DFT results

Mg₂ZnO₃ (space group I4/mmm, tetragonal), +1.5% biaxial strain in the (001) plane
functional: PBE+D3(BJ)
mean atomic volume: 10 Å³ per atom

ordered Zr₀.₅Hf₀.₅C (space group P6̄m2, hexagonal)
functional: PET-OMat-S (machine-learned potential)
mean atomic volume: 13 Å³ per atom